First-principles data

Compound  System  Method  Remark  Quadrupole coupling C_Q of ¹⁷O [MHz]  Field-gradient asymmetry η
amorphous InGaZnO4 of low density (5.53 g/cm³)  O atom (bonded to 1 In, 1 Ga and 1 Zn; to 2 In, 1 Ga and 1 Zn without the defect; 3.84 Å from the defect) at interstitial H (charge +1; as a hydroxyl; nearest metals Ga at 2.4 Å, In at 2.7 Å, Ga at 2.8 Å, Zn at 2.9 Å and Ga at 2.9 Å)  DFT (r2SCAN)  such values missed their lab check; a learned potential made the glass  3.83  0.34